First-principles data

Crystal & Space group & Case & Method & Remark & Result \\
\hline
Co2Ag & I4/mmm & - & PBEsol & - & density of states within about 0.2 eV of the Fermi level 0.802 states/eV per atom; mean Fermi velocity 3.683 10⁵ m/s; spin polarisation near the Fermi level -62.22 %; shear modulus (Hill average) 71.38 GPa; Young's modulus (Hill average) 187.7 GPa; elastic constant C11 274.0 GPa \\
TaNbVWTe8 & Cm & - & HSE06 & - & computed band gap 0.0 eV \\
Hf3Pt5 & Pbam & - & BLYP & - & computed band gap 0.0 eV \\
Cu2Au6In & Immm & - & PBEsol & - & volume 16 Å³/atom \\
KHf2PbSe6 & C2/c & - & PBEsol & - & density of states within about 0.4 eV of the Fermi level 0.207 states/eV per atom \\
PtTl2F6 & P-3m1 & -3% uniaxial strain along [1-100] & PBEsol & - & reflectance at 589 nm 14.11 %; refractive index at 589 nm 2.203; extinction coefficient at 589 nm 0.004; refractive index at 193 nm 2.658; extinction coefficient at 193 nm 1.095 \\
PdTl6 & P4/mmm & - & TPSS & - & computed band gap 0.0 eV \\
Hg2MgSTe2 & I-4m2 & +1% biaxial strain in (110), no Poisson relaxation & GAM & doubtful: the gap is so narrow that the bands may be crossed or inverted & computed smallest direct gap 0.121 eV \\
CaPdIn4 & Cmcm & - & PBEsol & - & computed band gap 0.0 eV \\
YIrAgAl5 & C2/m & under uniaxial strain of -1% in the [010] direction & r2SCAN+D3(BJ) & - & volume 18 Å³/atom \\
C4H21NO6 & P21/m & under an applied pressure of 0.5 GPa & CHGNet 0.3.0+D3(BJ) (machine-learned potential) & - & lowest optical phonon at the zone centre (negative if imaginary) 38.93 cm⁻¹ \\
Li2Au2SeS & C2/m & - & PBEsol & - & volume 23 Å³/atom \\